trigonal Zn3ZrY2 in P-3m1, (10-10)-oriented surface, 8.4 Å film
functional: HISS
work function: 3.12 eV

Zr2Ni2GeSb in I-42d, (110) surface, 6.3 Å film
functional: HSE06 hybrid DFT
work function: 4.03 eV

tetragonal InPtY2 in P4/mmm, (110)-oriented surface, 7.5 Å film
functional: HSE06 hybrid DFT
work function: 3.52 eV

trigonal Ni2Pd in P-3m1, (10-10)-oriented surface, 9.0 Å film
functional: r2SCAN meta-GGA
work function: 4.65 eV

monoclinic Ni6RhZr2 in C2/m, (001)-oriented surface, 18.0 Å film
functional: BEEF-vdW
work function: 4.96 eV

hexagonal PtScMg in P-62m, (10-10)-oriented surface, 18.4 Å film
functional: HSE03
work function: 3.41 eV

tetragonal AlCu2Ta in P4/mmm, (110)-oriented surface, 6.1 Å film
functional: r²SCAN+SOC
work function: 4.44 eV

BaMgAu2Ga in I-4m2, (100) surface, 4.4 Å film
functional: HSE06 hybrid DFT
work function: 2.62 eV

tetragonal Al4CuCo3 in P4/mmm, (110)-oriented surface, 6.0 Å film
functional: DFT (PBEsol)
work function: 4.85 eV

Al5NiCo2Ir2, (110)-oriented slab, about 8 Å thick ({101} on the underlying tetragonal axes), with Si for the outermost Al
functional: r2SCAN meta-GGA
work function: 4.63 eV

tetragonal CoMgGe in P4/nmm, (100)-oriented surface, 17.3 Å film
functional: r²SCAN+rVV10
work function: 4.38 eV

gadolinium monosilicide (GdSi), (010)-oriented slab, about 8 Å thick, with La for the outermost Gd
functional: HSE06 hybrid DFT
work function: 2.50 eV

tetragonal MoRh2O6 in P42/mnm, (001)-oriented surface, 13.5 Å film
functional: r2SCAN meta-GGA
work function: 4.21 eV

SnAg5, (010)-oriented slab, about 9 Å thick ({110} on the underlying cubic axes)
functional: HSE06 hybrid DFT
remark: doubtful
work function: 3.79 eV

LaCoPdP2, (110) film, about 8 Å thick ({100} on the underlying tetragonal axes), with Ru for the outermost Co
functional: r2SCAN meta-GGA
work function: 4.00 eV

rhombohedral NiSrSi2 in R3m, (11-20)-oriented surface, 7.8 Å film
functional: HSE03
work function: 3.39 eV

cubic GaZnSc2 in Fm-3m, (110)-oriented surface, 7.0 Å film
functional: HISS
work function: 4.11 eV

rhombohedral VTaHfC2 in R3m, (11-20)-oriented surface, 7.8 Å film
functional: r²SCAN+D3(BJ)-ATM
work function: 3.25 eV

tetragonal PdMoHf2 in P4/mmm, (110)-oriented surface, 9.3 Å film
functional: r²SCAN+SOC
work function: 4.25 eV

Sr5Au4Ge in P4/mmm, (110) surface, 10.6 Å film
functional: HSE06 hybrid DFT
work function: 2.68 eV

Rh8Ni in I4/mmm, (110) surface, 5.6 Å film
functional: r2SCAN meta-GGA
work function: 4.97 eV

tetragonal In3Zn2 in P4/mbm, (100)-oriented surface, 14.4 Å film
functional: r²SCAN+SOC
work function: 4.16 eV

orthorhombic Fe3B4 in Immm, (010)-oriented surface, 4.4 Å film
functional: DFT (PBEsol)
work function: 5.50 eV

TaSn in P213, (001) surface, 5.4 Å film
functional: optB88-vdW
work function: 4.20 eV

hexagonal Ga6ScY2 in P6/mmm, (10-10)-oriented surface, 6.3 Å film
functional: HISS
work function: 4.46 eV

tetragonal PdCoSi in P4/nmm, (100)-oriented surface, 14.0 Å film
functional: DFT (PBEsol)
work function: 4.81 eV

AuCuIn in I4mm, (100) surface, 8.5 Å film
functional: BLYP
work function: 4.04 eV

HfZrN2 in P63/mmc, (11-20) surface, 4.8 Å film
functional: r2SCAN meta-GGA
work function: 3.31 eV

monoclinic Hf2SeTe3 in Pm, 2D form, 1 layer
functional: rVV10
work function: 4.86 eV

Al2Au2Sr, (100)-oriented slab, about 9 Å thick (on the ordered crystal's own axes)
functional: HISS+SOC
work function: 3.74 eV

tetragonal NiPt2Y3 in P4/mmm, (101)-oriented surface, 13.0 Å film
functional: HSE06 hybrid DFT
work function: 3.55 eV

rhombohedral Al4RhYGe2 in R-3m, (11-20)-oriented surface, 8.2 Å film
functional: HSE06 hybrid DFT
work function: 3.91 eV